First-principles data

At the r2SCAN with half a core hole level, the O atom (of those within 4 Å) whose 1s level changes most at an O vacancy (charge 0) in amorphous-phase InGaZnO4 (remark: such values missed their lab check; a learned potential made the glass; some sites may ionize in a larger cell; some sites include a lasting rearrangement of the glass) shows a shift of the onset of the O K-edge absorption (relative to the same atom without the defect, mean over the 3 sites where it's bonded to 2 In and 2 Zn) of -0.19 eV, a shift of the onset of the O K-edge absorption (relative to the same atom without the defect, mean over the 3 sites where it's bonded to 3 In and 1 Ga) of -0.55 eV, a shift of the onset of the O K-edge absorption (relative to the same atom without the defect, mean over the 4 sites where it's bonded to 1 In and 2 Ga) of -0.84 eV, a shift of the onset of the O K-edge absorption (relative to the same atom without the defect, mean over the 7 sites where it's bonded to 1 In, 1 Ga and 1 Zn) of -0.30 eV, a shift of the onset of the O K-edge absorption (relative to the same atom without the defect, mean over the 5 sites where it's bonded to 1 In, 1 Ga and 2 Zn) of -0.19 eV and a shift of the onset of the O K-edge absorption (relative to the same atom without the defect, mean over the 4 sites where it's bonded to 1 In and 3 Zn) of -0.25 eV.

According to RPBE, a B-for-Si substitution (BSi) in CoSi (P213) (remark: not checked against measurements) has a formation energy relative to that of B's most stable site (extreme Co-rich limit, where a native defect costs no energy) of 0.00 eV, a formation energy relative to that of B's most stable site (extreme Si-rich limit, where a native defect costs no energy) of 0.00 eV and a formation energy relative to that of B's most stable site (chemical potentials midway between their two extremes) of 0.00 eV.

According to HSE06 (partly with r2SCAN force constants) + T-matrix and Boltzmann transport, a Sr-for-Al substitution (SrAl) in wurtzite AlN (q = -1, defect density 1×10²⁰ cm⁻³, without phonon-carrier scattering, orientational average) (remark: the same calculation in r2SCAN missed its lab check on dopants that give free carriers) has a lattice thermal conductivity at 300 K (with only the defect's mass change) of 165 W/(m K).

According to HSE06 on r2SCAN geometries, an interstitial Pb atom in porous organosilicate glass (SiCOH) with two methyls per three Si atoms (defect charge 0, energetically preferred site of each cell, arithmetic mean over cells) (remark: not checked against measurements; the glass is a bond-switching model) has a solution energy (against a free Pb atom) of -0.29 eV.

According to r2SCAN ΔSCF, the Si vacancy next to a H interstitial defect (V_Si–H_i) in zircon-type HfSiO4 (charge -3, atom: O with 1 H at 0.98 Å and 2 Hf at 2.04 to 2.16 Å, 1.0 Å from the defect) (remark: such values missed their lab check) has a core-level O 1s binding-energy shift (relative to the perfect crystal) of -1.19 eV, an initial-state part of the O 1s shift (relative to the perfect crystal) of -1.29 eV and a final-state (screening) part of the O 1s shift (relative to the perfect crystal) of 0.10 eV.

According to r²SCAN, Li solute atom at an Ru lattice site near the I1 SF on (0001) of Ru (P63/mmc) (remark: not checked against measurements; the reference site may not be converged) has a segregation energy (on the site nearest the fault plane, negative if bound) of -0.211 eV and a segregation energy (on the lowest site near the fault, negative if bound) of -0.214 eV.

At the TASK level, an O vacancy near the interface in HfO2/SiO2/Si(001) (2.1 Å into the amorphous SiO2 from interface 2, the first interface of SiO2 with HfO2, at a site bonded to 2 Si) (remark: one site in one model; shallow levels aren't counted) shows a stable charge across the gap of Si of 0.00 e.

According to PW6B95-D3(BJ)//ωB97X-D3(BJ), the gas-phase abstraction Co(tmeda)Cl2 + SiH3 → Co(tmeda)Cl + SiH3Cl (tmeda: tetramethylethylenediamine) (remark: the same calculation in ωB97M-V missed its lab check on activation energies; the saddle lies below the separated products) has an activation enthalpy at 298 K (from separated reactants, triplet path) of -73.4 kJ/mol.

According to binary-encounter-Bethe (BEB) theory on Hartree-Fock orbitals with an ωB97M-V threshold, gaseous Si(vinyl)Cl3 (name: trichloro(vinyl)silane) (remark: not checked against measurements) has a total electron-impact ionization cross section at 100 eV of 15.3 Å², a total electron-impact ionization cross section at 200 eV of 11.9 Å², a total electron-impact ionization cross section at 500 eV of 6.87 Å² and a total electron-impact ionization cross section at 1000 eV of 4.13 Å².

At the r²SCAN level, the Σ21 (4-21)[11-2] symmetric tilt grain boundary in fcc Al (remark: this method missed its lab check) shows a grain boundary energy of 0.615 J/m² and an excess volume per area of 0.39 Å.

At the optB88-vdW//r2SCAN+rVV10 level, the reaction N-H* + SiH3(NiPr2) → N-SiH3* + HNiPr2 (SiH3(NiPr2) = (diisopropylamino)silane) on amorphous Si3N4 with 4.3 NH2 and 4.3 NH per nm² (1.16 nm² cell) (remark: not checked against measurements; its edge-sharing tetrahedra may be unusually reactive; one patch of a glass that a learned potential made; the slab has a lower form) shows a reaction energy (from the separated reactants to the adsorbed products) of -1.05 eV, a reaction energy (from the separated reactants to the separated products) of -0.51 eV and a desorption energy of the gaseous product of 0.54 eV.

According to HISS, N on O's site in amorphous In-Ga oxide (In:Ga = 1:5) (at an O site originally bonded to Ga at 1.84 Å, Ga at 1.90 Å, Ga at 1.98 Å, Fermi level at the conduction band minimum, against ½N2 and ½O2) (remark: a learned potential made the glass; not checked against measurements, and a related check on crystals missed; one site in one model) has a formation energy (charge +1) of 5.95 eV.

According to rev-vdW-DF2, the elementary step HCHO* → HCO* + H* at the Al/Rh-terminated (110) surface of RhAl (remark: this method missed its lab check) has an activation barrier from the adsorbed reactant of 0.43 eV and an energy of the transition state relative to the gas-phase reactant of -0.80 eV.

At the harmonic transition-state theory on optB88-vdW//rev-vdW-DF2 level, the reaction Al(CH3CH(CH2)CH3)2(EtCp)* → Al(CH3CH(CH2)CH3)(EtCp)* + CH3CH(CH2)CH3* on Al/Ir-terminated IrAl(110) (remark: the same calculation in rev-vdW-DF2 missed its lab check on barriers; only an estimate, as no saddle converged) shows a log10 of the forward rate constant in s⁻¹ (200 °C) of 7.5, a log10 of the forward rate constant in s⁻¹ (300 °C) of 8.6, a log10 of the forward rate constant in s⁻¹ (400 °C) of 9.3, a log10 of the backward rate constant in s⁻¹ (300 °C, per site at unit coverages) of 4.2 and a log10 of the reaction probability per collision from the gas (300 °C) of 0.0.

According to CCSD(T)//PBE0-D3(BJ), the gas-phase reaction Se(iBu)2 → Se(iBu) + iBu has a bond dissociation enthalpy at 298 K of 273.3 kJ/mol.

At the r2SCAN+rVV10 level, a C atom (in C8H19HfN2; bonded to H, N, C and Hf) of the adsorbed product of the step O-Hf(NEt2)3* → O-Hf(NEt2)(NEtCHMe)* + HNEt2 (earlier: Hf(NEt2)4 binds at O-H and loses NEt2 as HNEt2) on α-cristobalite SiO2(101) with 4.9 Q³ silanols/nm² (coverage 0.61 × 10¹⁴ cm⁻²) (remark: the product may have lower forms) shows a bond length C-H of 1.10 Å, a bond length C-N of 1.47 Å, a bond length C-C of 1.52 Å, a bond length C-Hf of 2.19 Å and a height above the adsorbate-free surface's top heavy atom of 2.7 Å.

At the r2SCAN on HSE06 geometries level, a Co-for-Hf substitution (CoHf) in m-HfO2 (charge -2, spin 3/2, about C1 symmetry, nucleus: O with 2 Hf at 1.97 to 2.06 Å and 1 Co at 2.06 Å, 2.06 Å from the atom with the most spin) (remark: in a test radical the isotropic part was over 25% off the all-electron value) shows an isotropic ¹⁷O hyperfine coupling a of -14.9 MHz and an axial ¹⁷O hyperfine coupling b (A∥ = a + 2b) of -2.78 MHz.

At the harmonic transition-state theory on r2SCAN+rVV10//rev-vdW-DF2 level, the reaction (Cp)* → CHCHCHCHCH* on Rh(111) precovered with 4.0 CO per nm² (lateral cell area: 1.01 nm²) (remark: the same calculation in rev-vdW-DF2 missed its lab check on clean surfaces' barriers; the slab's lower magnetic state isn't used) shows a log10 of the forward rate constant in s⁻¹ (200 °C) of 1.2, a log10 of the forward rate constant in s⁻¹ (300 °C) of 3.3, a log10 of the forward rate constant in s⁻¹ (400 °C) of 4.7 and a log10 of the backward rate constant in s⁻¹ (300 °C) of 6.8.

According to rev-vdW-DF2//r2SCAN+rVV10, the reaction Ta(NtBu)(NMe2)3 → Ta(NtBu)(NMe2)2* + NMe2* (Ta(NtBu)(NMe2)3 = (tert-butylimido)tris(dimethylamido)tantalum) at a full inhibitor layer of butanethiol (bound by BuSH → C4H9* + S* + ½ H2; 2.7 per nm²) on pristine W(110) (slab cell with a surface area of 1.48 nm²) (remark: not checked against measurements; the inhibitors move aside, over an unknown barrier) has a transition-state energy (relative to the separated reactants) of 0.37 eV, an activation barrier (from the adsorbed state) of 1.19 eV, a shift of the transition-state energy by the inhibitor (inhibited less uninhibited surface, each at its best site) of 4.09 eV and a reaction energy (from the separated reactants to the adsorbed products) of -0.32 eV.

At the LAK on r2SCAN geometries level, an O atom (bonded to 2 Ga and 1 Zn at 1.82 to 2.08 Å) in amorphous In-Ga-Zn oxide (In:Ga:Zn = 1:3:2) (defect-free, quenched sample 1) (remark: such values missed their lab check; a learned potential made the glass) shows a quadrupole coupling C_Q of ¹⁷O of 4.31 MHz.

At the RPBE level, the Ta impurity in a Σ13 [001](510) symmetric tilt boundary of BCC Mo (solute coverage 1.32 atoms/nm²) (remark: the same calculation in r2SCAN missed its lab check) shows a segregation energy from its most stable site in bulk Mo (negative if bound) (most stable site) of -0.35 eV.

According to r²SCAN, an O atom (bonded to 1 In and 4 Zn; 3.93 Å from the defect) at an O vacancy (charge 0; the missing O was bonded to 1 In and 3 Zn; nearest metals Zn at 1.8 Å, Zn at 1.8 Å, Zn at 1.8 Å, In at 2.2 Å and Zn at 3.1 Å) in amorphous indium zinc oxide with an atomic In:Zn ratio of 1:3 (remark: such values missed their lab check; a learned potential made the glass; includes a lasting rearrangement of the glass) has a quadrupole coupling C_Q of ¹⁷O of 1.74 MHz and a field-gradient asymmetry η of 0.87.

According to a collision-limit estimate on CCSD(T)//PBE0-D3(BJ) with Lindemann falloff, the gas-phase reaction Ru(acac)2(CO)2 → Ru(acac)(CO)2 + acac (acac: acetylacetonate) (remark: not checked against measurements) has a log10 of an upper bound on the rate constant in s⁻¹ (300 °C, in 100 Pa of N2) of -7.4.

At the rev-vdW-DF2//r2SCAN+rVV10 level, the etch step *IrCl3 + *Cl → IrCl4(g) (the Ir is an adatom, and takes Cl from the terrace) on Ir(111) + 5.9 Cl nm⁻² (terrace) (A = 1.02 nm² per surface cell) (remark: not checked against measurements) shows a reaction energy (to the adsorbed products, before desorption) of 0.45 eV and a reaction energy (to the adsorbed product in its lowest form found) of -0.01 eV.

At the r²SCAN level, a free-standing (110) nanofilm (thickness 0.68 nm) of WSi2 (I4/mmm) (3-atomic-layer-thick film) shows a density of states at the Fermi level of 0.797 states/(eV atom).

At the RPBE//rev-vdW-DF2 level, Ti(CH3)F3 on Al-terminated Al3Ti(110) (remark: the same calculation in rev-vdW-DF2 missed its lab check) shows a formation energy (against Ti(s), CH4(g), HF(g) and H2(g)) of -4.60 eV.

According to RPBE//rev-vdW-DF2, the reaction SiBr2I* → SiBr2* + I* on Si-terminated ZrSi2(021) (axes c < a < b) (remark: not checked against measurements) has a reaction energy (each species adsorbed separately) of -1.04 eV.

At the DLPNO-CCSD(T)/CBS//B3LYP-D4 plus ωB97M-V/SMD solvation with no outer waters level, the binding of neutral C2H4O2 to [Ti(OH)4(H2O)2] in water yielding [Ti(C2H3O2)(OH)3(H2O)] and 2 H2O (ligand, in any protonation state: acetate) (remark: not checked against measurements, and ωB97M-V/SMD's mean absolute error on binding constants is 8.1 log units) shows a log10 of the equilibrium constant at 25 °C of 6.9.

At the PBE0-D3(BJ)//ωB97X-D3(BJ) level, the gas-phase dissociative ionization e⁻ + ZrMe → Zr + CH3⁺ + 2 e⁻ (remark: not checked against measurements; a ground state's spin is unsure; an atom's spin-orbit lowering may be too small) shows a thermochemical threshold energy at 0 K of 12.74 eV.

At the rev-vdW-DF2 level, RuF_ads + H_ads -> Ru_ads + HF_ads on RuAl(100) (Al-terminated) (remark: this method puts whole depositions too far uphill) shows a reaction energy (each species adsorbed separately) of 1.14 eV.

At the HSE06+rVV10 on r2SCAN+rVV10 geometries level, one Ag atom on free-standing graphene with a trivacancy (remark: not checked against measurements; leaving the opening costs more) shows a barrier to pass through the sheet from its deepest site of 1.13 eV.

According to B2GP-PLYP-D3(BJ)//ωB97X-D3(BJ), the reaction Ru(OH)3(g) → Ru(OH)2(g) + OH(g) (remark: not checked against measurements) has a bond dissociation energy at 0 K of 3.04 eV.